V_Ga near the interface of Al2O3 with the (110) face of In0.5Ga0.5As, 1.0 Å into the In0.5Ga0.5As from interface 1, the upper (110) face of In0.5Ga0.5As against Al2O3, at a site bonded to 3 As + 1 O; hybrid DFT (HSE06) (remark: one site in one model; one charge is only metastable; the defect moves or rebonds away from this site; includes a wider rearrangement of the stack; not converged with the cell's size; this method missed its lab check); E(+3/+1) − E_V, with E_V of amorphous Al2O3: 3.87 eV; trap level (+3/+1) below E_C of a-Al2O3: 1.57 eV; trap energy E_T − E_V for the +2/+1 transition, with respect to the In0.5Ga0.5As valence band: -0.29 eV; conduction band minimum of In0.5Ga0.5As minus the (+2/+1) charge transition level: 0.81 eV; E(+2/+1) − E_V, with E_V of amorphous Al2O3: 3.81 eV; trap level (+2/+1) below E_C of a-Al2O3: 1.63 eV
V_As defect in the vicinity of the interface between Al2O3 and the In-terminated (001) surface of InAs, 2.0 Å into the InAs from interface 1, the upper cation-terminated (001) face of InAs against Al2O3, at a site bonded to 4 In; hybrid DFT (HSE06) (remark: one site in one model; one charge is only metastable; includes a wider rearrangement of the stack; the defect moves or rebonds away from this site; not converged with the cell's size; this method missed its lab check); E(-1/-3) − E_V, with E_V of amorphous Al2O3: 3.84 eV; trap level (-1/-3) below E_C of a-Al2O3: 1.59 eV